Task: estimate the r²SCAN+rVV10 result for one He atom in amorphous Si44O66 (SiOₓ, x = 1.5) (at one cell's bottleneck, in a ring of 8 Si and 7 O atoms, centred 1.93 Å from the nearest atom of the undisturbed glass, closest contact He to O 2.25 Å, at the transition state) (remark: the glass is a bond-switching model).
Answer: harmonic wavenumber of the guest with the glass held still (highest mode) 560 cm-1 and harmonic wavenumber of the guest with the glass held still (2nd highest mode) 260 cm-1

Task: estimate the r²SCAN+rVV10 result for one H2O molecule in amorphous phase of MgAl2O4 (at one cell's lowest site, centred 2.03 Å from the nearest atom of the undisturbed glass, closest contact H to O 1.47 Å, at rest) (remark: a learned potential made the glass; bonds of the glass change; for the intact gas, which may also react with the glass).
Answer: harmonic wavenumber of the guest with the glass held still (7th highest mode) 490 cm-1, harmonic wavenumber of the guest with the glass held still (8th highest mode) 400 cm-1 and harmonic wavenumber of the guest with the glass held still (9th highest mode) 300 cm-1

Q: What does r²SCAN+rVV10 give for one H2O molecule in amorphous phase of Nb2O5 (at one cell's lowest site, centred 2.37 Å from the nearest atom of the undisturbed glass, closest contact H to O 1.82 Å, at rest) (remark: a learned potential made the glass; for the intact gas, which may also react with the glass)?
A: The harmonic wavenumber of the guest with the glass held still (highest mode) is 3620 cm-1, the harmonic wavenumber of the guest with the glass held still (2nd highest mode) is 3400 cm-1, the harmonic wavenumber of the guest with the glass held still (3rd highest mode) is 1570 cm-1, the harmonic wavenumber of the guest with the glass held still (4th highest mode) is 820 cm-1, the harmonic wavenumber of the guest with the glass held still (5th highest mode) is 700 cm-1 and the harmonic wavenumber of the guest with the glass held still (6th highest mode) is 490 cm-1.

Task: estimate the r²SCAN+rVV10 result for one triplet O2 molecule in amorphous Y2O3 (at one cell's bottleneck, in a ring of 4 Y and 4 O atoms, centred 1.74 Å from the nearest atom of the undisturbed glass, closest contact O to O 2.08 Å, at the transition state) (remark: a learned potential made the glass; the search can miss sites where the gas takes an electron or reacts; for the intact gas, which may also react with the glass; the gas is partly an ion, which semilocal DFT favours; some of the gas's spin passes to the glass; the barrier is only a lower bound for its path).
Answer: harmonic wavenumber of the guest with the glass held still (highest mode) 990 cm-1, harmonic wavenumber of the guest with the glass held still (2nd highest mode) 410 cm-1, harmonic wavenumber of the guest with the glass held still (3rd highest mode) 360 cm-1, harmonic wavenumber of the guest with the glass held still (4th highest mode) 280 cm-1 and harmonic wavenumber of the guest with the glass held still (5th highest mode) 220 cm-1

Task: estimate the r²SCAN+rVV10 result for one CH4 molecule in amorphous phase of As2Se3 (at one cell's bottleneck, in a ring of 6 As and 5 Se atoms, centred 2.08 Å from the nearest atom of the undisturbed glass, closest contact H to As 2.60 Å, at the transition state) (remark: a learned potential made the glass; one of the path's saddles is unconfirmed, so the barrier may be too low; a lower path may be missing).
Answer: harmonic wavenumber of the guest with the glass held still (7th highest mode) 1320 cm-1, harmonic wavenumber of the guest with the glass held still (8th highest mode) 1300 cm-1, harmonic wavenumber of the guest with the glass held still (9th highest mode) 1290 cm-1, harmonic wavenumber of the guest with the glass held still (10th highest mode) 490 cm-1, harmonic wavenumber of the guest with the glass held still (11th highest mode) 330 cm-1 and harmonic wavenumber of the guest with the glass held still (12th highest mode) 290 cm-1

Task: estimate the r²SCAN+rVV10 result for one He atom in amorphous In2O3 (at one cell's lowest site, centred 2.18 Å from the nearest atom of the undisturbed glass, closest contact He to O 2.28 Å, at rest) (remark: a learned potential made the glass).
Answer: harmonic wavenumber of the guest with the glass held still (highest mode) 490 cm-1, harmonic wavenumber of the guest with the glass held still (2nd highest mode) 400 cm-1 and harmonic wavenumber of the guest with the glass held still (3rd highest mode) 220 cm-1

Q: What does r²SCAN+rVV10 give for one He atom in amorphous phase of TiSi2O6 (at one cell's bottleneck, in a ring of 1 Ti, 7 Si and 8 O atoms, centred 1.73 Å from the nearest atom of the undisturbed glass, closest contact He to O 2.40 Å, at the transition state) (remark: a learned potential made the glass)?
A: The harmonic wavenumber of the guest with the glass held still (highest mode) is 390 cm-1 and the harmonic wavenumber of the guest with the glass held still (2nd highest mode) is 290 cm-1.

Task: estimate the r²SCAN+rVV10 result for one Ar atom in amorphous phase of MgSiO3 (at one cell's lowest site, centred 2.27 Å from the nearest atom of the undisturbed glass, closest contact Ar to O 2.66 Å, at rest) (remark: a learned potential made the glass).
Answer: harmonic wavenumber of the guest with the glass held still (highest mode) 230 cm-1, harmonic wavenumber of the guest with the glass held still (2nd highest mode) 120 cm-1 and harmonic wavenumber of the guest with the glass held still (3rd highest mode) 80 cm-1

Q: What does r²SCAN+rVV10 give for one Kr atom in amorphous phase of GeSe2 (at one cell's lowest site, centred 1.89 Å from the nearest atom of the undisturbed glass, closest contact Kr to Se 3.53 Å, at rest) (remark: a learned potential made the glass; counted from a lower form of the glass)?
A: The harmonic wavenumber of the guest with the glass held still (highest mode) is 70 cm-1, the harmonic wavenumber of the guest with the glass held still (2nd highest mode) is 50 cm-1 and the harmonic wavenumber of the guest with the glass held still (3rd highest mode) is 30 cm-1.

Q: What does r²SCAN+rVV10 give for one N2 molecule in amorphous phase of Ga2O3 (at one cell's bottleneck, in a ring of 6 Ga and 6 O atoms, centred 1.16 Å from the nearest atom of the undisturbed glass, closest contact N to O 2.31 Å, at the transition state) (remark: a learned potential made the glass; bonds of the glass change; for the intact gas, which may also react with the glass; a lower path may be missing)?
A: The harmonic wavenumber of the guest with the glass held still (highest mode) is 2380 cm-1, the harmonic wavenumber of the guest with the glass held still (2nd highest mode) is 420 cm-1, the harmonic wavenumber of the guest with the glass held still (3rd highest mode) is 270 cm-1, the harmonic wavenumber of the guest with the glass held still (4th highest mode) is 240 cm-1 and the harmonic wavenumber of the guest with the glass held still (5th highest mode) is 180 cm-1.

Q: What does r²SCAN+rVV10 give for one N2 molecule in amorphous Na2Si2O5 (at one cell's lowest site, centred 2.92 Å from the nearest atom of the undisturbed glass, closest contact N to Na 2.46 Å, at rest) (remark: a learned potential made the glass; bonds of the glass change)?
A: The harmonic wavenumber of the guest with the glass held still (highest mode) is 2500 cm-1, the harmonic wavenumber of the guest with the glass held still (2nd highest mode) is 180 cm-1, the harmonic wavenumber of the guest with the glass held still (3rd highest mode) is 170 cm-1, the harmonic wavenumber of the guest with the glass held still (4th highest mode) is 160 cm-1, the harmonic wavenumber of the guest with the glass held still (5th highest mode) is 100 cm-1 and the harmonic wavenumber of the guest with the glass held still (6th highest mode) is 60 cm-1.

Q: What does r²SCAN+rVV10 give for one Kr atom in amorphous phase of InGaZnO4 (at one cell's lowest site, centred 1.67 Å from the nearest atom of the undisturbed glass, closest contact Kr to O 2.75 Å, at rest) (remark: a learned potential made the glass; bonds of the glass change; the energy may include a settling of the glass)?
A: The harmonic wavenumber of the guest with the glass held still (highest mode) is 170 cm-1, the harmonic wavenumber of the guest with the glass held still (2nd highest mode) is 150 cm-1 and the harmonic wavenumber of the guest with the glass held still (3rd highest mode) is 110 cm-1.